First-principles data

HoAl3Cl12 (P3112)
functional: r2SCAN+rVV10
remark: 4f moments left out
magnetization M: 0.00 μ_B/atom

γ-calcium sulfate(10-10) surface (P6222)
functional: DFT-r2SCAN
surface formation energy: 0.39 J/m^2

Sc3IrO6 (R-3)
functional: r2SCAN with the gap of HSE06, with independent particles
film k at 248 nm: 0.29
Re(ñ) of the film at 248 nm: 2.49

TiV2O4 (Fd-3m)
functional: Boltzmann equation in the hybrid HSE06
relative weight of the Wigner coherence term in κ_lat at 300 K (BTE with the HSE06 hybrid functional): 2.13 %
phonon ⟨Γ/ω⟩ at 300 K (HSE06, BTE): 0.94 %